Computed values

Compound	System	Theory	Remark	Result
non-crystalline SiO$_2$ carrying 4.1 Si-CH$_3$ terminations per nm² of surface	surface O atom (bonded to 2 Si, and to Hf of the adsorbate; 2.4 Å below the adsorbate-free surface's top heavy atom) beside intact adsorbed Hf(OMe)4, coverage 0.69 per nm²	r2SCAN+rVV10	one small patch, and a learned potential made the glass	shortest O–Si bond length 1.65 angstrom; maximum O–Si bond length 1.82 angstrom; substrate–adsorbate bond distance d(O–Hf) 2.20 angstrom
magnesium on the indium site with added hydrogen near the interface of a-Al$_2$O$_3$ on a-In$_3$GaZn$_2$O$_8$	2.4 Å into the amorphous In3GaZn2O8 from interface 1	HISS	one site in one model; the same calculation in HSE06 missed its lab check	(+2/0) charge transition level above the VBM of amorphous In$_3$GaZn$_2$O$_8$ 1.59 eV